Computed values

IrAg2Br6 in Fm-3m; DFT (r2SCAN); density 6.064 g/cc; mean nearest-neighbor separation 2.681 Å; lattice parameter a 9.906 Å; average distance from the Ag site to its 12 nearest neighbors 3.502 Å
Nb2ScLaSi2 in Ima2; HSEsol; computed band gap E_g 0.00 eV